formula	space group	method	density of states within about 0.2 eV of the Fermi level [states/eV per atom]	mean Fermi velocity [10⁵ m/s]
orthorhombic AuSrBa₂	Amm2	r2SCAN+SOC	0.880	2.761